DFT results

formula  symmetry  case  method  work function φ [eV]
LaYBi  P4/nmm  (100) surface, 4.6 Å film  DFT (LDA)  3.08
MnPd3Al4  #123  (1 1 0) slab, thickness t = 4.2 Å  DFT (r2SCAN)  4.69
Ti2Fe  #139  (1 1 0) slab, thickness t = 12.5 Å  hybrid DFT (HSE06)  4.19
TaNb6Ru7  C2/m  (100) surface, 9.2 Å film  DFT-PBEsol  4.18